Simulation summary

Compound  Case  Functional  Remark  Result
gas-phase reaction GeMe2F2 → GeMe2F + F  -  a collision-limit estimate on CCSD(T)//PBE0-D3(BJ)  not checked against measurements  common logarithm of an upper bound on the high-pressure-limit rate constant in s⁻¹ at 200 °C -44.2; common logarithm of an upper bound on the high-pressure-limit rate constant in s⁻¹ at 300 °C -33.4; common logarithm of an upper bound on the high-pressure-limit rate constant in s⁻¹ at 400 °C -25.8
phenol adsorbed on hydroxylated monoclinic ZrO2(-111), with 4.5 bridging OH per nm²  molecular adsorption, coverage 0.75 nm⁻²  r2SCAN+rVV10  not checked against measurements; at best metastable, as a reacted form is lower in r2SCAN+rVV10; a bond of the surface opens  adsorption energy, defined as E(adsorbate/surface) − E(surface) − E(free adsorbate) -1.58 eV
diamond (carbon)  As–vacancy complex (As_{C}–V_{C}), most stable geometry for each charge state  DD-r2SCAN  -  (0/+1) defect level above the top of the valence band 0.68 eV; rate of change with pressure of ET − EV for the (+1/0) level -2 meV/GPa; pressure coefficient of the depth of the (+1/0) charge transition level below the conduction band edge 7 meV/GPa
gas-phase dissociative ionization e⁻ + GeH3(tBu) → GeH2(tBu) + H⁺ + 2 e⁻  -  ωB97M-V//ωB97X-D3(BJ)  not checked against measurements  thermochemical onset at 0 K 17.02 eV
gas-phase dissociative electron attachment e⁻ + Se(OH)(OiPr) → Se(OiPr)⁻ + OH  -  CCSD(T)//ωB97X-D3(BJ)  not checked against measurements  thermochemical onset at 0 K 1.03 eV
thermal ALD of MoSi₂ on Si-terminated tetragonal MoSi₂(112) using MoF₆ and then SiH₂I₂  doses: 10 Pa for 2 s then 100 Pa for 10 s, with 5 s purges  a mean-field microkinetic model on RPBE//rev-vdW-DF2 (worse than guessing on published processes)  this model missed its lab check; saturation is unsure, as dense layers rebuild the surface; no growth of MoSi2; that may be false, as this functional puts deposition too far uphill; not yet steady  net Mo deposition per ALD cycle at 100 °C 0.00 atoms/nm²; net Si deposition per ALD cycle at 100 °C -0.025 atoms/nm²; net Mo deposition per ALD cycle at 200 °C -0.0076 atoms/nm²; net Si deposition per ALD cycle at 200 °C -0.015 atoms/nm²; net Mo deposition per ALD cycle at 300 °C -0.013 atoms/nm²; net Si deposition per ALD cycle at 300 °C -0.059 atoms/nm²
gaseous Ir(thf)  name: (tetrahydrofuran)iridium  ωB97M-V//ωB97X-D3(BJ)  not checked against measurements; a ground state's spin is unsure  AEA to a weakly bound anionic complex of fragments 1.21 eV
CH₃CH₂CH₂CH₃(a) → CH₃CH₂CH₂CH₂(a) + H(a) on the Ir(111) facet  -  harmonic transition-state theory on r2SCAN+rVV10//rev-vdW-DF2  the same calculation in rev-vdW-DF2 missed its lab check on barriers  log10 of the rate constant of the forward reaction in s⁻¹ at 200 °C 7.6; log10 of the rate constant of the forward reaction in s⁻¹ at 300 °C 8.4; log10 of the rate constant of the forward reaction in s⁻¹ at 400 °C 8.9; log10 of the backward rate constant in site⁻¹ s⁻¹ at 300 °C and unit coverages 6.3; log10 of the reactive sticking probability at 300 °C -1.4